DFT results

Mo [Im-3m], suspended (110)-oriented film, 0.67 nm in thickness,, 3 layers of atoms, upper face decorated with ordered chlorine adatoms (7.1 nm⁻²), J ∥ [1-1-1], T = 300 K, decomposed by projected weight in spheres around the atoms by r²SCAN (remark: the adsorbed atoms are so close that they probably repel and overlap) => fraction of the ballistic conductance carried by the adsorbed Cl atoms 2.2 %, fraction of the ballistic conductance carried by layer 1 from the top 35.9 %, fraction of the ballistic conductance carried by layer 2 from the top 20.7 %, fraction of the ballistic conductance carried by layer 3 from the top 41.3 %
a-SiO2 with a surface OH coverage of 4.1 per nm², bis(cyclopentadienyl)dihydridomolybdenum adsorbed on a full inhibitor layer of bis(dimethylamino)dimethylsilane (bound by SiMe2(NMe2)2 + H* → SiC4H12N* + C2H7N; 2.1 per nm²), in-plane cell area 1.45 nm² by optB88-vdW//r2SCAN+rVV10 (remark: not checked against measurements; one patch of a glass that a learned potential made; the slab has a lower form) => molecular E_ads, negative for exothermic adsorption -1.09 eV
bare W(110), O atom (in C6H5CoO; bonded to C, and to W of the surface) of the adsorbed product of the step CoCp(CO)2 → Co(C5H5)(CO)* + CO*, coverage 0.88 per nm² by PBEsol ΔSCF on r2SCAN+rVV10 geometries (remark: not checked against measurements; the product may have lower forms) => core-level O 1s binding-energy shift (relative to O bonded to C in gaseous CoCp(CO)2, after adding the adsorbate-free surface's work function) -3.30 eV
w-Al0.67Sc0.33N:Lu with Lu at 16.7% of cation sites, σ = 0, monodomain, single SQS configuration, Al24Sc16Lu8N48 by r2SCAN+rVV10 (remark: not checked against measurements) => stiffness tensor element c11 270 GPa, stiffness tensor element c12 155 GPa, stiffness tensor element c13 136 GPa, stiffness tensor element c33 156 GPa, stiffness tensor element c44 104 GPa
ruthenium interstitial in amorphous TaN, relaxation started from the biggest holes in the network, averaged over sites by RPBE on r2SCAN geometries (remark: the same calculation in r2SCAN missed its lab check; a learned potential made the glass; some hops end in hardly any well; single hops understate the barrier to diffusion) => energy barrier of the most facile single hop 1.46 eV, solution energy at the easiest hop's saddle against bulk Ru 2.34 eV
gaseous Ir(acac)2⁻, anion of: bis(acetylacetonato)iridium by ωB97M-V//ωB97X-D3(BJ) => ground-state 2S + 1 value 1
amorphous MoO3 with 4.1 OH per nm² (a model of molybdenum's native oxide), reaction EtOH → OEt* + H* (by O-H scission; EtOH = ethanol), 1.46 nm² cell, gas at 10 Pa by transition-state theory on ωB97M-V//r2SCAN+rVV10 (remark: r2SCAN+rVV10 missed its lab check on sticking probabilities; a lower path may exist; one patch of a glass that a learned potential made; with estimated vibrations) => log10 of the surface reaction rate constant relative to the adsorbed state, k in s⁻¹, T = 250 °C 1.8
thermal ALD of RuSi on Ru/Si-terminated CsCl-type RuSi(110) from Ru(acac)2(CO)2, then SiH3Cl, doses: 10 Pa for 2 s then 100 Pa for 10 s, with 5 s purges, acac: acetylacetonate by a mean-field microkinetic model on RPBE//rev-vdW-DF2 (worse than guessing on published processes) (remark: this model missed its lab check; the model has no sink for the precursor's carbon, so any that stays limits growth; saturation is unsure, as dense layers rebuild the surface; no growth of RuSi; that may be false, as this functional puts deposition too far uphill) => net Ru loading per cycle at T = 400 °C 0.00 atoms/nm², net Si loading per cycle at T = 400 °C 0.00 atoms/nm²
one Ir adatom on the Cu(100) surface biaxially compressed by 1.5% by r2SCAN+rVV10 (remark: this method missed its lab check on metal adatoms) => adatom adsorption energy, E_ads = E(slab+atom) − E(slab) − E(atom) -4.992 eV
amorphous InGaZnO4 of low density (5.53 g/cm³), O atom (bonded to 4 Zn at 1.87 to 2.02 Å), defect-free, quenched sample 5 by r²SCAN (remark: such values missed their lab check; a learned potential made the glass) => oxygen-17 quadrupolar coupling C_Q 2.15 MHz, EFG asymmetry parameter η 0.35
gaseous AsFBr2, name: dibromofluoroarsine by ωB97M-V//ωB97X-D3(BJ) => As 4p character of the excess-electron orbital in the relaxed anion 72 %, Br 4p character of the excess-electron orbital in the relaxed anion 21 %, F 2p character of the excess-electron orbital in the relaxed anion 6 %, r_rms of the extra electron's orbital in the relaxed anion 1.9 Å
SiH2F2* decomposition to SiH2F* + F* on the Si termination of C49-TiSi2(021) in the a < c < b cell setting by harmonic transition-state theory on RPBE//rev-vdW-DF2 => log10 kb (s⁻¹ per site, unit coverages) at 300 °C 1.4, reactive sticking coefficient at 300 °C (log10) -14.1
aqueous SiH2(GeH3)-GeH3 + HF reaction (Si–Ge cleavage, SiGe cluster model), 3 additional explicit H₂O, etchant at 1 mol L⁻¹, associative reaction path by ωB97M-V/C-PCM//B3LYP-D4 (remark: this method missed its lab check; the change with temperature is unreliable; ωB97M-V's barriers for Ge and SiGe are far above those from measured etch rates) => log₁₀(k_TST/s⁻¹) per bond (80 °C, [etchant] = 1 M) -4.4
reaction [As(OH)3] + C2H4O2 ⇌ [As(C2H3O2)(OH)2] + H2O in aqueous solution, ligand, in any protonation state: acetate by ωB97M-V/SMD//B3LYP-D4 with 12 explicit outer waters (remark: not checked against measurements, and ωB97M-V/SMD's mean absolute error on binding constants is 1.8 log units; a structure keeps a stray imaginary mode) => common logarithm of the reaction equilibrium constant at 25 °C -0.6, ΔG° of reaction at 25 °C 3.4 kJ/mol
Si(111), with one H on each top Si atom, ordered monolayer of the alkyne C8H6 (Si-H* + R-C≡CH → Si-CH=CHR*, R = phenyl), 3.13 molecules per nm², 2 per cell by rev-vdW-DF2 (remark: this kind of calculation missed its lab check) => monolayer height, measured from the uncoated surface's highest atom to the molecules' highest atom with H omitted 7.0 Å
extra gallium atom in fluorosilicate glass (SiOF) with F content of 7%, EF − E_VBM = Eg/2 by HSE06 on r2SCAN geometries (remark: not checked against measurements; the glass is a bond-switching model) => most stable charge state 1 e
CaSi [Cmcm], C_Si by r2SCAN + defect scattering theory (remark: not checked against measurements) => Tr(Δρ0)/(3c) (c → 0) 14.0 μΩ cm per at.%, residual resistivity increase per at.% of defects along [100], dilute limit 9.88 μΩ cm per at.%, dilute-limit defect resistivity per at.% for current along b 25.0 μΩ cm per at.%, c-axis residual resistivity per atomic percent in the dilute limit 7.15 μΩ cm per at.%
the aqueous cleavage of the Zn-O bond of Zn(OH)(H2O)2-OGa(OH)2(H2O) (a cluster model of an oxide of In, Ga, Zn or Sn, such as IGZO or ITO) by oxalic acid, 3 further explicit waters, etchant at 1 mol/L, a path on which the metal first binds the new group by ωB97M-V/SMD//B3LYP-D4 (remark: this method missed its lab check; a structure keeps a stray imaginary mode; includes the metal's uptake of water; the metal may hold too few waters; forms with a further bridge, which can be much lower, were left out) => electronic energy of TS3 (H transfer) relative to the separated reactants -126.5 kJ/mol
non-crystalline In-Zn oxide of metal composition In:Zn = 1:3, O atom (of a hydroxyl; neighbours Zn at 1.98 Å (which has 4 O), Zn at 2.09 Å (4 O), Zn at 2.13 Å (5 O); H at 1.026 Å; 1.03 Å from the defect) at interstitial H (charge +1; as a hydroxyl; nearest metals Zn at 2.3 Å, Zn at 2.3 Å, Zn at 2.5 Å, Zn at 2.5 Å and In at 2.6 Å) by LAK ΔSCF on r2SCAN geometries (remark: a learned potential made the glass; without the cell's charged background, about 0.2 eV higher per unit of positive charge) => O 1s core-level binding energy shift relative to the O average in the defect-free film 1.12 eV
wet-etch step in which aqueous OH⁻ breaks the Ga-N bond of the GaN cluster model Ga(OH)2(H2O)-NHGa(OH)2(H2O), 3 more waters included explicitly, 1 mol dm⁻³ etchant, proceeds by hydrolysis by ωB97M-V/SMD//B3LYP-D4 (remark: this method missed its lab check; the change with temperature is unreliable; the metal has fewer neighbors than in many solids, so may react far more easily than its film; the metal may hold too few waters; ωB97M-V's barriers on metals are below measured ones; forms with a further bridge, which can be much lower, were left out) => activation free energy at 80 °C (largest rise from the reactants or any earlier minimum) 63.3 kJ/mol, log₁₀(k_TST/s⁻¹) per bond (80 °C, [etchant] = 1 M) 3.5
(0001)-oriented β-Si3N4 covered by OH and NH species at respective areal densities of 6.0 and 6.0 per nm², etch step (*N)SiF3 + HF(g) + HF(g) → *NH + HF(g) + SiF4(g) (HF breaking the last Si-N back bond, with a second HF as the proton's relay; once the site has reacted with 2 HF), A_cell = 1.50 nm² by r2SCAN+rVV10 (remark: the product has a lower form; the surface is metastable, as it has a lower form) => outward dipole difference per cell, μ_final − μ_initial, between the surfaces after and before the step, with any gaseous product desorbed 0.25 e Å
wurtzite AlN with Mg on 16.7% of the cation sites and Si on 16.7% of the cation sites, (0001) film at +1% biaxial strain, one quasi-random Al32Mg8Si8N48 cell, single domain by LDA (remark: not checked against measurements) => e33 1.79 C/m², e31 -0.58 C/m², e15 -0.29 C/m², piezoelectric modulus e31,f of a laterally clamped film -1.22 C/m²
conversion of adsorbed TiI4 and adsorbed AlH2 into adsorbed AlH2I and adsorbed TiI3 on Al-terminated Al3Ti(110) by r2SCAN+rVV10//rev-vdW-DF2 (remark: this method puts whole depositions too far uphill; may include the slab's own magnetism) => reaction energy for separately adsorbed reactants and products -0.27 eV
a-Al2O3 with a surface OH coverage of 7.2 per nm², dicarbonyl(methylcyclopentadienyl)(nitrosyl)molybdenum adsorbed on a full inhibitor layer of acetic acid (bound by AcOH + OH* → C2H3O2* + H2O; 5.4 per nm²), less one molecule per cell,, 1.11 nm² supercell, gas pressure 10 Pa by transition-state theory on r2SCAN+rVV10 (remark: not checked against measurements; one patch of a glass that a learned potential made; the reference layer relaxed to a lower form; the slab has a lower form; with estimated vibrations) => base-10 logarithm of the equilibrium fractional coverage of the intact adsorbate at 250 °C, without reactions -6.2
amorphous oxide with a metal composition of In:Ga:Zn = 2:1:1, Zn atom (bonded to 4 O; 1.97 Å from the defect) at an O vacancy (charge 0; the missing O was bonded to 1 In, 1 Ga and 1 Zn; nearest metals Ga at 1.5 Å, In at 1.7 Å, Zn at 2.0 Å, Ga at 3.1 Å and Zn at 3.5 Å) by r²SCAN (remark: not checked against measurements; a learned potential made the glass; with the core hole its sign may differ) => initial-state Zn 1s core-level binding energy shift relative to the Zn average in the defect-free film 0.71 eV, initial-state Zn 1s core-level shift (CLS) from the same atom's binding energy in the pristine structure 0.49 eV
gaseous IrH(CO), name: carbonylhydridoiridium by B2GP-PLYP-D3(BJ)//ωB97X-D3(BJ) (remark: not checked against measurements; includes a large, rough spin-orbit shift) => adiabatic electron affinity (AEA) 2.05 eV
C [Fd-3m], decohesion between adjacent (100) planes, split where the atomic layer spacing is 0.89 Å by r²SCAN => unrelaxed E_sep (opening δ = 0.15 Å) 0.863 J/m², unrelaxed E_sep (opening δ = 0.3 Å) 3.055 J/m², unrelaxed E_sep (opening δ = 0.45 Å) 6.024 J/m², unrelaxed E_sep (opening δ = 0.56 Å) 8.431 J/m², unrelaxed E_sep (opening δ = 0.6 Å) 9.323 J/m², unrelaxed E_sep (opening δ = 0.8 Å) 12.849 J/m²
alpha-SnO [P4/nmm], Er-for-Sn substitution, μ_i = μ_i(pure element) for every species by rev-vdW-DF2 with HSE06 band edges (remark: an unsure finite-size correction; the guest's 4f shell is frozen; not checked against measurements) => energy of defect formation with the Fermi level at the gap centre -3.19 eV, equilibrium charge state for a mid-gap Fermi level 1 e
CoSi2 [Fm-3m], free-standing 0.6 nm diameter [100] nanowire, 12 atoms per repeat, as Co4Si8, 300 K, current along the wire by r²SCAN (remark: not checked against measurements; partly reconstructed from the ideal cut; magnetic here, unlike the bulk, perhaps spuriously; gapped, so only thermal carriers conduct and the value is very unsure) => ballistic Landauer conductance 0.105 G₀, conductance per unit cross-section in the ballistic limit 0.0287 ×10¹⁵ S/m², ballistic conductance per area normalized to the bulk value 0.0362, conductivity relative to bulk at the same constant relaxation time 0.0063
4H-SiC, Mo_Si, 4H, Si(k) site, q = +2, free-carrier scattering neglected, directionally averaged by PBEsol (partly with r2SCAN force constants) + T-matrix and Boltzmann transport (remark: the same calculation in r2SCAN missed its lab check on dopants that give free carriers; the defect's scattering is probably a little low; rough, as it's largely extrapolated to long waves; from a small supercell, whose images affect the defect strongly) => lattice thermal conductivity κL (300 K, 1e21 defects/cm³) 56.6 W/(m·K)
monoclinic HfO2 [P21/c], vacancy of Hf, charge -1, spin 1/2, about C1 symmetry, nucleus: Hf with 7 O at 1.91 to 2.73 Å, 2.73 Å from the atom with the most spin by DD-PBE0 on HSE06 geometries (remark: the state is in doubt; the isotropic part lacks core polarization) => A_iso(¹⁷⁷Hf) -4.05 MHz, ¹⁷⁷Hf dipolar HFC A_dip (A∥ = A_iso + 2A_dip) -0.19 MHz
gaseous VOCl3, name: trichlorooxovanadium by ωB97M-V without VV10//ωB97X-D3(BJ) => μ_tot 0.43 D